Computed values

With transition-state theory on ωB97M-V//r²SCAN+rVV10, we obtain for the reaction O-H* + MoF6 → O-MoF5* + HF (with that O pulled off the surface in the product's settled form) on OH-terminated amorphous TiO<sub>2</sub> (4.1 OH nm⁻²) (surface cell area 1.46 nm², p = 10 Pa) (remark: r2SCAN+rVV10 missed its lab check on sticking probabilities; a higher saddle may lie on the way; an unconfirmed saddle; one patch of a glass that a learned potential made; with estimated vibrations) an Arrhenius activation energy of the reaction from the adsorbed state at 250 °C of 0.57 eV, a log10 of the rate constant from the adsorbed state in s⁻¹ at 250 °C of 8.7, a log10 of the rate constant of the reverse reaction in s⁻¹ at 250 °C of 10.9 and a log10 of the reaction probability at 250 °C of -1.4. Calculations on B<sub>6</sub>C (No. 63) with optB88-vdW//rev-vdW-DF2 (remark: not checked against measurements) yield a Gibbs energy of formation, harmonic approximation, 200 °C of -0.064 eV per atom, a Gibbs energy of formation, harmonic approximation, 300 °C of -0.064 eV per atom and a Gibbs energy of formation, harmonic approximation, 400 °C of -0.065 eV per atom. Calculations on Mo((CH3)3CN)2(CH3NCH2)(N(CH3)2) adsorbed on Mo(110) with rev-vdW-DF2 yield a d<sub>min</sub>(Mo_ads-Mo_surf) of 2.65 Å, a d<sub>min</sub>(C–Mo), adsorbate C to surface Mo of 2.33 Å, a d<sub>min</sub>(H–Mo), adsorbate H to surface Mo of 2.17 Å, a d<sub>min</sub>(N–Mo), adsorbate N to surface Mo of 1.97 Å, a maximum Mo-N bond length within the adsorbate of 2.45 Å and a maximum C-N bond length within the adsorbate of 1.48 Å. Calculations on the GaH<sub>2</sub>⁻ + OH channel of dissociative attachment to GaH<sub>2</sub>(OH) in the gas phase with B2GP-PLYP-D3(BJ)//ωB97X-D3(BJ) (remark: not checked against measurements) yield a 0 K thermochemical threshold energy of 3.55 eV. With DFT-PBEsol, we obtain for the 180° domain wall on (010) in polar orthorhombic (Pca21) Hf0.5Zr0.5O2 (with the tetragonal pattern reversed and the polar layers in register, which is locally Pbca, cations ordered in planes that alternate along c) (remark: not checked against measurements) a domain wall energy of -24.1 mJ/m², an energy barrier for rigid translation of the entire wall by one step, O crossing the cation plane of 209.3 mJ/m² and a polarisation change across the domain wall, with oxygen crossing the cation plane of 134.1 μC/cm2. Calculations on the gas-phase dissociative ionization e⁻ + As(OH)2 → As(OH) + OH⁺ + 2 e⁻ with CCSD(T)//ωB97X-D3(BJ) (remark: not checked against measurements) yield a 0 K thermochemical threshold energy of 16.44 eV. With PBEsol on rescaled r²SCAN geometries, we obtain for an interstitial S atom (S<sub>i</sub>) in Al<sub>3</sub>Sc (No. 221) (ground-state site, S neighbors: 5 Al, host Al off-lattice, S source: H<sub>2</sub>S, by-product: H<sub>2</sub>) (remark: not checked against measurements) a solution energy without ZPE correction of 2.21 eV and a solution energy with zero-point vibrational energy (ZPVE) evaluated at the r2SCAN level of 2.11 eV. With PBEsol + defect scattering theory, we obtain for Cl replacing Al in Mo₃Al₈ (C2/m) (the 4i Al site whose nearest neighbor is Al at 2.68 Å, cell with β = 101°) (remark: not checked against measurements; only the initial slope, as a whole at.% may add far less; may not be converged with the cell's size) a Δρ<sub>0</sub>,avg/c in the dilute limit of 13000 μΩ cm per at.%. Calculations on the reaction Hf* + WCl6(g) → [1 W in Hf's place, with 2 Cl adsorbed]* + HfCl4(g) at a top Hf atom (originally bonded to 6 O) on bare monoclinic HfO2(-111) (1.31 nm² cell) with r²SCAN+rVV10 (remark: not checked against measurements) yield a reaction energy for the conversion step of -2.15 eV. Calculations on a pair of neutral Be and Sc atoms in vacuum (lowest-lying electronic state obtained) with scalar-relativistic r²SCAN yield an energy of the next electron configuration found above the lowest at 0.1 Å separation of 0.59 eV, an energy of the next electron configuration found above the lowest at 0.125 Å separation of 0.60 eV, an energy of the next electron configuration found above the lowest at 0.6 Å separation of 0.68 eV, an energy of the next electron configuration found above the lowest at 0.9 Å separation of 0.98 eV, an energy of the next electron configuration found above the lowest at 1 Å separation of 0.77 eV and an energy of the next electron configuration found above the lowest at 1.1 Å separation of 0.64 eV. Calculations on an H atom (no metal; nearest O at 2.77 and 2.83 Å; H at 0.766 Å) at an O vacancy holding two H (charge +1; as H2; the missing O was bonded to 2 In, 1 Ga and 1 Zn; nearest metals Ga at 2.0 Å, Zn at 2.6 Å, In at 2.8 Å, In at 3.1 Å and In at 3.6 Å) in amorphous indium gallium zinc oxide with an atomic ratio of In:Ga:Zn = 3:2:1 with LAK on r²SCAN geometries (remark: a learned potential made the glass; it may ionize in a larger cell; this form is never the stable one in HSE06) yield a s-orbital spin population in the atom's PAW sphere of -0.007 electrons. With r²SCAN+rVV10, we obtain for tBuCOOH adsorbed on bare monoclinic WO3(001) (not dissociated, surface concentration 0.92E14 cm-2) a surface distortion energy of 0.38 eV, a distortion energy of the adsorbate, E<sub>dist</sub>,ads of 0.16 eV, an interaction energy between the deformed adsorbate and the deformed surface of -2.11 eV and a dispersion component of the adsorption energy from the nonlocal correlation functional of -0.47 eV. Calculations on an interstitial H defect in the near-interface region of a HfO<sub>2</sub>/SiO<sub>2</sub>/Si<sub>0.75</sub>Ge<sub>0.25</sub>(001) stack with the Si<sub>0.75</sub>Ge<sub>0.25</sub> strained to match Si (defect 0.4 Å deep in Si<sub>0.75</sub>Ge<sub>0.25</sub> from interface 4, bottom (001) face adjoining SiO<sub>2</sub>, attached to 2 Si when its charge is +1 and 1 Si when it is -1) with DFT-HSE06 (remark: one site in one model; one charge is only metastable; its depth differs with its charge; this method missed its lab check) yield a (+1/-1) charge transition level above the VBM of Si<sub>0.75</sub>Ge<sub>0.25</sub> of -0.04 eV, an E<sub>CBM</sub>(Si<sub>0.75</sub>Ge<sub>0.25</sub>) − ε(+1/-1) of 0.96 eV, an ε(+1/-1) − E<sub>VBM</sub>, a-HfO<sub>2</sub> of 3.46 eV, a (+1/-1) charge transition level below the CBM of amorphous HfO<sub>2</sub> of 2.09 eV, an ε(+1/-1) − E<sub>VBM</sub>, a-SiO<sub>2</sub> of 4.03 eV and a (+1/-1) charge transition level below the CBM of amorphous SiO<sub>2</sub> of 3.44 eV. With DFT-PBEsol, we obtain for polar Pca2₁ HfO<sub>2</sub> with cation-site fractions of 12.5% Y and 12.5% Nb (at zero stress, one Hf<sub>24</sub>Y<sub>4</sub>Nb<sub>4</sub>O<sub>64</sub> SQS realization, spatially uniform switching, roles of polar and spacer layers exchanged) (remark: the same calculation in r2SCAN+rVV10 missed its lab check; another path to the same state is lower; real films switch at far lower fields) an intrinsic coercive field from max. dE/dP along the path, forward switching of 11.6 MV/cm and a theoretical intrinsic coercivity from the steepest slope of the polarization-reversal path, backward of 12.8 MV/cm. With RPBE, we obtain for Rh_4 cluster on the bare WC(0001) surface with W as the outermost layer (adsorption only, no surface reaction) (remark: the same calculation in r2SCAN+rVV10 missed its lab check; a larger cell may hold a lower, longer shape) an energy of the heaped or upright form less the flat-lying form of 2.84 eV. Calculations on the gas-phase dissociative ionization e⁻ + CF3CF=CH2 → CF3CFCH⁺ (rearranged) + H + 2 e⁻ (parent molecule: 2,3,3,3-tetrafluoropropene) with B2GP-PLYP-D3(BJ)//ωB97X-D3(BJ) (remark: this method's mean absolute error is over its lab check's limit) yield a 0 K thermochemical threshold energy of 12.65 eV.